First-principles data

We ran DFT-r2SCAN on RaPtSi in #187 and found that its density is 9.28 g/cm³, its energy above competing phases is 194 meV/atom, its cohesive energy is 4.69 eV/atom and its states at Fermi level is 0.81 per eV per atom.
We ran r2SCAN+rVV10 on LiCoAs in #129 and found that its density is 5.64 g/cm³, its energy above competing phases is 9 meV/atom, its cohesive energy is 3.68 eV/atom and its states at Fermi level is 0.59 per eV per atom.
We ran DFT-r2SCAN on NdRhSn3 in I4mm and found that its density is 8.10 g/cm³, its energy above competing phases is 67 meV/atom and its states at Fermi level is 0.32 per eV per atom.
We ran DFT-r2SCAN on Ti3Cd2C2 in R-3m and found that its density is 6.48 g/cm³, its energy above competing phases is -27 meV/atom, its cohesive energy is 5.19 eV/atom and its states at Fermi level is 0.32 per eV per atom.
When HfAu2 in I4/mmm is calculated with r2SCAN+rVV10, the density is 17.50 g/cm³, the cohesive energy is 5.38 eV/atom and the states at Fermi level is 0.36 per eV per atom.
We ran DFT-r2SCAN on Li3AgO2 in #45 and found that its density is 4.22 g/cm³, its energy above competing phases is 62 meV/atom and its cohesive energy is 3.70 eV/atom.
We ran r2SCAN+rVV10 on KSnCl3 (potassium trichlorostannate) in #62 and found that its density is 3.19 g/cm³, its energy above competing phases is 2 meV/atom and its cohesive energy is 3.33 eV/atom.
When Mg2Ga in I4/mmm is calculated with DFT-r2SCAN, the density is 3.26 g/cm³, the energy above competing phases is 80 meV/atom, the cohesive energy is 2.16 eV/atom and the states at Fermi level is 0.29 per eV per atom. When Mg2Ga (P-62c) is measured, the density is 3.25 g/cm³ (single crystal, X-ray density).
We ran r2SCAN+rVV10 on Zr2WTc in #225 and found that its density is 10.73 g/cm³, its cohesive energy is 6.75 eV/atom and its states at Fermi level is 1.24 per eV per atom.
We ran r2SCAN+U on NaMoO2 in P-1 and found that its density is 5.93 g/cm³.
When CuTi2TaS6 in R-3 is calculated with r2SCAN+rVV10, the density is 5.06 g/cm³, the cohesive energy is 5.36 eV/atom and the states at Fermi level is 0.469 per eV per atom.
When PbCl2 (lead chloride) in #225 is calculated with r2SCAN+rVV10, the density is 5.48 g/cm³, the energy above competing phases is 34 meV/atom and the cohesive energy is 3.34 eV/atom. Experiment gives PbCl2 (Pnma) a cohesive energy of 797.8 kJ/mol (standard enthalpy of atomisation at 298 K). Experiment gives PbCl2 (cotunnite, Pnma) a density of 5.8 g/cm³ (specific gravity).
We ran r2SCAN+rVV10 on Hf2Si2TeS in P4mm and found that its density is 8.29 g/cm³, its energy above competing phases is 40 meV/atom, its cohesive energy is 5.78 eV/atom and its states at Fermi level is 0.10 per eV per atom.
When Rb3Au7 in Cmmm is calculated with DFT-PBE, the density is 9.48 g/cm³, the energy above competing phases is -26 meV/atom, the cohesive energy is 2.65 eV/atom and the states at Fermi level is 0.23 per eV per atom.
When KTl3O2F4 in #26 is calculated with DFT-PBE, the density is 7.04 g/cm³, the energy above competing phases is 41 meV/atom and the cohesive energy is 3.36 eV/atom.
When CaRuSi in #129 is calculated with DFT-r2SCAN, the density is 4.68 g/cm³, the energy above competing phases is -66 meV/atom, the cohesive energy is 5.07 eV/atom and the states at Fermi level is 0.32 per eV per atom.
We ran r2SCAN+rVV10 on Be(OH)2 (beryllium hydroxide) in #137 and found that its density is 2.18 g/cm³, its energy above competing phases is 122 meV/atom and its cohesive energy is 4.59 eV/atom. As measured, Be(OH)2 (P212121) has a density of 1.909 g/cm³ and a cohesive energy of 517.98 kcal/mol, or 4.4924 eV per atom (single crystal, atomization enthalpy at 298.15 K).
When Zr3TlH5 in P4/nmm (no spin) is calculated with r2SCAN+rVV10, the density is 7.68 g/cm³, the cohesive energy is 4.07 eV/atom and the states at Fermi level is 0.198 per eV per atom.
We ran r2SCAN+rVV10 on α-VIr and found that its density is 15.00 g/cm³, its energy above competing phases is -44 meV/atom, its cohesive energy is 6.86 eV/atom and its states at Fermi level is 0.45 per eV per atom.
When LiPt3B in #189 is calculated with DFT-r2SCAN, the density is 15.47 g/cm³, the cohesive energy is 5.34 eV/atom and the states at Fermi level is 0.427 per eV per atom.
When PbSb2F12 in Pa-3 is calculated with r2SCAN+rVV10, the density is 5.12 g/cm³, the energy above competing phases is -32 meV/atom and the cohesive energy is 3.86 eV/atom.
When MnBrCl in #12 is calculated with r2SCAN+rVV10, the density is 3.83 g/cm³, the energy above competing phases is 3 meV/atom and the cohesive energy is 3.53 eV/atom.
We ran DFT-r2SCAN on CoSn2Ge in #64 and found that its density is 8.07 g/cm³, its energy above competing phases is 153 meV/atom, its cohesive energy is 3.68 eV/atom and its states at Fermi level is 0.37 per eV per atom.
When L12 YAl3 in Pm-3m is calculated with DFT-r2SCAN, the density is 3.69 g/cm³, the energy above competing phases is 29 meV/atom, the cohesive energy is 4.16 eV/atom and the states at Fermi level is 0.27 per eV per atom. In experiments on YAl3 (phase not stated), the density is 3.613 g/cm³ (X-ray density).